{"compound": "CaLaNi", "space_group": "I4mm", "method": "BLYP", "formation energy [eV atom⁻¹]": -0.17}
{"compound": "SrSnSSe", "space_group": "Pmm2", "method": "HSE06", "volume [Å3/atom]": 28.5}
{"compound": "ordered Ge0.875Si0.125", "space_group": "Cm", "method": "HISS+SOC", "calculated lowest direct bandgap [eV]": 1.177}
{"compound": "VFe2ZnN", "space_group": "P4/mmm", "method": "r²SCAN", "remark": "not the ground state", "electronic density of states near the Fermi level (within about 0.2 eV) [states/eV per atom]": 0.608, "spin polarization ratio near the Fermi energy [%]": -63.47, "highest spin magnetic moment among all atomic sites [Bohr magnetons]": 2.489}
{"compound": "HfTaW2C4", "space_group": "Cmmm", "method": "WC", "calculated electronic band gap [eV]": 0.00}
{"compound": "Li2SrPbAs2", "space_group": "P-3m1", "method": "SevenNet-l3i5 (machine-learned potential)", "modulus of rigidity (Hill average) [GPa]": 22.34, "Hill-averaged Young's modulus [GPa]": 56.82, "elastic modulus C11 [GPa]": 75.77, "elastic modulus C12 [GPa]": 25.84, "elastic modulus C13 [GPa]": 29.23, "elastic modulus C33 [GPa]": 55.69}
{"compound": "PdPtAgAl", "space_group": "I4/mmm", "method": "PBEsol", "lowest Γ-point phonon frequency excluding acoustic modes (imaginary reported as negative) [1/cm]": 87.56}
{"compound": "ZrSnO4", "space_group": "I4_1/amd", "method": "r²SCAN", "lowest Γ-point phonon frequency excluding acoustic modes (imaginary reported as negative) [1/cm]": 62.55}
{"compound": "BaCu2GeSe4", "space_group": "I222", "system": "+1.5% biaxial strain in the (001) plane, other dimensions held", "method": "PET-MAD-S 1.6+D3(BJ) (machine-learned potential)", "remark": "without LO-TO splitting", "highest phonon wavenumber at q = 0 (without LO–TO splitting) [1/cm]": 268}
{"compound": "Ge2AsPSe2", "space_group": "P-1", "method": "MACE-MPA-0+D3(BJ) (machine-learned potential)", "formation energy [eV atom⁻¹]": -0.09}
{"compound": "AuGeSeS2", "space_group": "C2/m", "method": "optB88-vdW", "volume [Å3/atom]": 24.1}
{"compound": "Hf2NbAu", "space_group": "P4/mmm", "method": "HSE06", "electronic density of states near the Fermi level (within about 0.2 eV) [states/eV per atom]": 0.797, "mean carrier speed at the Fermi energy [10⁵ m/s]": 4.732}